Calculated properties

According to DFT-HSE06, ScTaN2 [P63/mmc] has an average volume per atom of 10.6 Å^3/atom. At the PET-OMat-S (machine-learned potential) level, B₂PAs [P4̄m2, #115] (-0.75% biaxial strain in the (100) plane) shows an average volume per atom of 12.7 Å^3/atom. At the DFT-HSE06 level, VFeF6 [R-3] shows an average volume per atom of 13.4 Å^3/atom. According to DFT-r2SCAN, Heusler FeCo₂Ga has a cell length a of 5.671 angstrom, a density of 8.865 g cm⁻³, an avg. NN distance r_NN of 2.456 angstrom, a shortest Fe–X distance (X in the first shell) of 2.456 angstrom and a longest Fe bond length in the first coordination shell of 2.456 angstrom. Experiment gives it a = 5.737 Å (298 K).